First-principles data

Ga2AlNP2 in Cm, #8, Al_P (q = 0) defect (site 2 of 4), 36-atom cell, from the pure elements by HSE06 hybrid DFT (remark: doubtful: it includes the strain energy of another functional's geometry) → formation energy 2.43 eV